formula	space group	method	volume [Å³ per atom]
GaAl$_{3}$Sb$_{4}$	P$\bar{4}$3m, No. 215	revPBE	31.0
Al$_{2}$Ga$_{2}$InSb$_{5}$	Cm, No. 8	GGA-PBE	31.1
EuSrGe$_{4}$	I$\bar{4}$m2, No. 119	GGA-PBEsol	23.7
Ag$_{3}$Ca$_{3}$As$_{2}$P	P$\bar{6}$, No. 174	GGA-PBEsol	20.1